Simulation summary

| crystal | space group | functional | result |
|---|---|---|---|
| NpPuO6Br2 | C2/m | r²SCAN+U | sizes of spin moments (with spin-orbit coupling, Pu) 1.46 μB; net spin moment (with spin-orbit coupling) 0.08 μB per formula unit |
| BaNiUS<sub>4</sub> | P-1 | r²SCAN | sizes of spin moments (with spin-orbit coupling, Ni) 1.08 μB; sizes of spin moments (with spin-orbit coupling, U) 1.51 μB; net spin moment (with spin-orbit coupling) 0.09 μB per formula unit |
| TlSr<sub>3</sub>NiO<sub>6</sub> | C2/c | r²SCAN+U | sizes of spin moments (with spin-orbit coupling, Ni) 0.99 μB; net spin moment (with spin-orbit coupling) 1.00 μB per formula unit |
| CoIr2 | Cm | r²SCAN | sizes of spin moments (with spin-orbit coupling, Co) 2.15 μB; net spin moment (with spin-orbit coupling) 2.73 μB per formula unit |